- Ga4AlIn3As6Sb2 in Cm, #8: DFT (r2SCAN) E_mix (ref. Ga2Al2As3Sb and Ga2In2As3Sb, both Cmm2) 6.255 meV/atom